Calculated properties

At the HSE06 hybrid DFT level, a Ru_Al center in w-aluminium nitride (charge 0, spin 1/2, about C1 symmetry, nucleus: Ru with 4 N at 2.01 to 2.10 Å, part of the defect and with the most spin) shows a ∫(ρ↑ − ρ↓) dV over the atom's Voronoi cell of 0.698 electrons, a l = 0 projected spin population in the atom's PAW sphere of 0.002 electrons, a PAW-sphere p spin population of the atom of 0.024 electrons and a d-projected spin magnetization within the atom's PAW sphere of 0.602 electrons. At the r²SCAN on HSE06 geometries level, the La_Hf-Sc_Hf complex in monoclinic hafnium(IV) oxide (No. 14) (charge -1, spin 1/2, about C1 symmetry, nucleus: La with 7 O at 2.23 to 2.47 Å, part of the defect, 2.35 Å from the atom with the most spin) (remark: this charge is never the stable one) shows a ∫(ρ↑ − ρ↓) dV over the atom's Voronoi cell of 0.026 electrons. According to r²SCAN on HSE06 geometries, the Au_Si-Cr_i complex in c-elemental silicon (charge +1, spin 1, about C3v symmetry, nucleus: Cr with 9 Si at 2.49 to 2.77 Å and 1 Au at 2.59 Å, part of the defect and with the most spin) (remark: may be spin-contaminated) has a ∫(ρ↑ − ρ↓) dV over the atom's Voronoi cell of 3.373 electrons. At the r²SCAN on HSE06 geometries level, a Zn_C center in diamond (carbon) (charge -1, spin 1/2, about C3v symmetry, nucleus: C with 4 C at 1.53 to 1.55 Å, 2.35 Å from the atom with the most spin, mean of 3 alike) shows a ∫(ρ↑ − ρ↓) dV over the atom's Voronoi cell of 0.036 electrons. According to HSE06 hybrid DFT, Al on La's site next to a vacancy of O in hexagonal La2O3 (P-3m1) (charge -1, spin 1/2, on the O site with 4 La at a mean 2.39 Å, about Cs symmetry, nucleus: La with 7 O at 2.36 to 2.83 Å, 3.79 Å from the atom with the most spin, mean of 2 alike) has a ∫(ρ↑ − ρ↓) dV over the atom's Voronoi cell of 0.026 electrons, a PAW-sphere p spin population of the atom of 0.001 electrons, a d-projected spin magnetization within the atom's PAW sphere of 0.009 electrons and a f component of the site's PAW-sphere spin magnetisation of 0.004 electrons. According to r²SCAN on HSE06 geometries, Ga on Zr's site next to Hf on Zr's site in monoclinic ZrO2 (P21/c) (charge 0, spin 1/2, about C1 symmetry, nucleus: Zr with 7 O at 2.03 to 2.28 Å, 2.28 Å from the atom with the most spin) (remark: a lower, rearranged state exists) has a ∫(ρ↑ − ρ↓) dV over the atom's Voronoi cell of -0.012 electrons. At the HSE06 hybrid DFT level, the N_O-Ta_Hf complex in hafnium zirconate (No. 7) (polar orthorhombic phase, Hf and Zr in alternate (001) planes, charge -1, spin 1/2, on the O site with 2 Hf and 2 Zr at a mean 2.19 Å, about C1 symmetry, nucleus: Zr with 7 O at 2.04 to 2.25 Å, 3.46 Å from the atom with the most spin) shows a ∫(ρ↑ − ρ↓) dV over the atom's Voronoi cell of 0.011 electrons, a l = 0 projected spin population in the atom's PAW sphere of 0.003 electrons and a d-projected spin magnetization within the atom's PAW sphere of 0.008 electrons. At the DD-PBE0 on HSE06 geometries level, the Ga_Si-v_Si complex in zinc-blende SiGe (No. 216) (an ordered alloy, charge 0, spin 1/2, about C1 symmetry, nucleus: Ge with 3 Si at 2.40 to 2.41 Å, with the most spin) shows a ∫(ρ↑ − ρ↓) dV over the atom's Voronoi cell of 0.324 electrons. At the r²SCAN on HSE06 geometries level, the Cd_Ga-v_P complex in cubic gallium monophosphide (charge +1, spin 1/2, about Cs symmetry, nucleus: Ga with 3 P at 2.31 to 2.32 Å, 4.3 Å from the atom with the most spin) (remark: this charge is never the stable one) shows a ∫(ρ↑ − ρ↓) dV over the atom's Voronoi cell of 0.141 electrons. According to HSE06 hybrid DFT, a Mn_Si center in 3C-carborundum (No. 216) (3C polytype, charge -1, spin 2, about Cs symmetry, nucleus: Si with 4 C at 1.82 to 1.89 Å, 3.11 Å from the atom with the most spin, mean of 2 alike) has a ∫(ρ↑ − ρ↓) dV over the atom's Voronoi cell of 0.024 electrons, a l = 0 projected spin population in the atom's PAW sphere of 0.003 electrons, a PAW-sphere p spin population of the atom of 0.004 electrons and a d-projected spin magnetization within the atom's PAW sphere of 0.005 electrons. According to DD-PBE0 on HSE06 geometries, Zn on Sn's site in rutile SnO2 (P42/mnm) (charge +1, spin 3/2, about Cs symmetry, nucleus: Sn with 6 O at 2.00 to 2.16 Å, 2.16 Å from the atom with the most spin, mean of 2 alike) (remark: a lower, rearranged state exists) has a ∫(ρ↑ − ρ↓) dV over the atom's Voronoi cell of -0.006 electrons. According to r²SCAN on HSE06 geometries, the B_Si-H_i complex in zircon-type hafnium(IV) silicate (charge -1, spin 1/2, about C1 symmetry, nucleus: Hf with 8 O at 2.10 to 2.35 Å, 3.41 Å from the atom with the most spin) (remark: this charge is never the stable one) has a ∫(ρ↑ − ρ↓) dV over the atom's Voronoi cell of 0.021 electrons.